Calculated properties

r²SCAN gives Ta4FeRh in P4/mcc a G of 67.4 GPa, an E-modulus of 184 GPa, a Poisson ratio (ν) of 0.36, a theoretical density of 15 g/cm^3, a bulk modulus −V(∂P/∂V) of 223 GPa and a universal anisotropy index A^U of 0.28.
r²SCAN gives BaYCu2Ge2 in P-3m1 a G of 38.8 GPa, an E-modulus of 97.8 GPa, a Poisson ratio (ν) of 0.26, a theoretical density of 6.22 g/cm^3, a bulk modulus −V(∂P/∂V) of 66.7 GPa and a universal anisotropy index A^U of 0.82.